{"formula": "tetragonal intermetallic HfVAg", "sg": "P4/nmm", "xc": "r2SCAN+SOC", "volume [Å³ per atom]": 17.3}
{"formula": "36H-SiC", "xc": "HISS", "calculated Eg (direct) [eV]": 4.550, "experiment": "SiC (3C, F-43m): smallest direct gap = 6.0 eV (298 K)"}